Calculations on CrO6ScV2 (space group P1) with r2SCAN+U yield an electron density of states mass of 17 m_e, an effective density of conduction states at 300 K of 1.7e+21 per cm³, a distance to the next conduction band of its spin of 0.01 eV, a hole mass of 32 m_e, a hole density of states mass of 24 m_e and an effective density of valence states at 300 K of 2.9e+21 per cm³.
With r2SCAN+rVV10, we obtain for Au2InSbSe4 (space group P1) an electron density of states mass of 0.48 m_e, an effective density of conduction states at 300 K of 8.3e+18 per cm³, a distance to the next conduction band of 0.63 eV, a hole mass of 0.81 m_e, a hole density of states mass of 1.4 m_e and an effective density of valence states at 300 K of 4e+19 per cm³.
Calculations on CoTi4(PO4)6 (space group R-3) with r2SCAN+U yield an electron density of states mass of 17 m_e, an effective density of conduction states at 300 K of 1.7e+21 per cm³, a distance to the next conduction band of its spin of 0.00 eV, a distance to the conduction bottom of the other spin of 0.00 eV, a hole mass of 2.2 m_e and a hole density of states mass of 2.4 m_e.
With r2SCAN+rVV10, we obtain for Cu2WS4 (space group P-42m) an electron density of states mass of 1.7 m_e, an effective density of conduction states at 300 K of 5.7e+19 per cm³, a distance to the next conduction band of 0.51 eV, a hole mass of 1.2 m_e, a hole density of states mass of 2.2 m_e and an effective density of valence states at 300 K of 8e+19 per cm³.
Calculations on Ca3Fe4P4 (space group I-43m) with r²SCAN yield an electron density of states mass of 2.6 m_e, an effective density of conduction states at 300 K of 1e+20 per cm³, a distance to the next conduction band of its spin of 0.10 eV, a hole mass of 7.6 m_e, a hole density of states mass of 15 m_e and an effective density of valence states at 300 K of 1.5e+21 per cm³.
Calculations on LiNiO8Rb5Si2 (space group C2/c) with r2SCAN+U yield an electron density of states mass of 32 m_e, an effective density of conduction states at 300 K of 4.5e+21 per cm³, a distance to the next conduction band of 0.00 eV, a hole density of states mass of 21 m_e, an effective density of valence states at 300 K of 2.4e+21 per cm³ and a distance to the next valence band of 0.00 eV.
With r2SCAN+rVV10, we obtain for K2P2Pt (space group Cmcm) an electron density of states mass of 3.3 m_e, an effective density of conduction states at 300 K of 1.5e+20 per cm³, a distance to the next conduction band of 0.00 eV, a hole mass of 0.41 m_e, a hole density of states mass of 3.8 m_e and an effective density of valence states at 300 K of 1.9e+20 per cm³.
With r²SCAN, we obtain for IrO5RbSr2 (space group Immm) an electron density of states mass of 18 m_e, an effective density of conduction states at 300 K of 2e+21 per cm³, a distance to the next conduction band of its spin of 0.03 eV, a hole mass of 3.0 m_e, a hole density of states mass of 9.7 m_e and an effective density of valence states at 300 K of 7.5e+20 per cm³.